Calculated properties

| Formula | Space group | Method | Density [g/cm³] | Mean distance to the nearest neighbour [Å] | Lattice constant a [Å] | Lattice constant c [Å] | Mean distance from the La site to its 18 nearest neighbours [Å] |
|---|---|---|---|---|---|---|---|
| LaNi2Si3 | P6/mmm, No. 191 | GGA-PBEsol | 6.376 | 2.518 | 5.184 | 3.812 | 3.142 |